Simulation summary

## BaLu2O4 in Pnma
r2SCAN0 results
remark: without LO-TO splitting
ω_max(Γ): 600 1/cm

## PbGe3Se4 in Pm
perturbation theory (r2SCAN) results
ε∞ (AMSET input): 13.6

## indium niobate in P2/c
r²SCAN results
κph,a (300 K, r2SCAN BTE): 10.19 W/(m·K)
BTE-calculated b-direction phonon thermal conductivity κph at room temperature in r2SCAN: 6.84 W/(m·K)
c-axis lattice thermal conductivity at room temperature from the Boltzmann transport equation with r2SCAN: 12.29 W/(m·K)
phonon mean free path at 50% cumulative lattice thermal conductivity at room temperature (BTE, r2SCAN): 37.6 nm
lattice contribution to the thermal conductivity at room temperature (directional average, single isotope per element, r2SCAN + BTE): 9.78 W/(m·K)
Γ_4ph/Γ_total of heat-carrying phonons at room temperature (r2SCAN, BTE): 4.1 %

## Ti3P-type Nb3Si(210) surface
r²SCAN results
workfunction: 4.0 eV

## copper metavanadate in P-1
HSE results
remark: relaxed again to a volume 8% larger than its try's
ω_max(Γ) in HSE06 without LO-TO splitting: 1041 1/cm
integrated molar absorption coefficient of the strongest IR line at the HSE06 level: 2847 km/mol per formula unit
HSE06 total integrated infrared absorption intensity per unit volume: 84.02 km/mol per Å³
HSE06 intensity of the strongest IR band as a share of the total IR intensity: 29 %

## EuGe2-type calcium disilicide(01-12) surface in P-3m1
r2SCAN+rVV10 results
surface energy per unit area: 1.0 J m-2

## Pr4SiSe3 in I4/mmm
phonons alone in r2SCAN, at 300 K results
r2SCAN electron mean free path at room temperature, including any spin-orbit correction: 8.2 nm
electron-phonon resistivity ρe-ph at room temperature: 26.93 uOhm cm

## Y3Al2 in P4_2/mnm
r²SCAN results
compression modulus: 61 GPa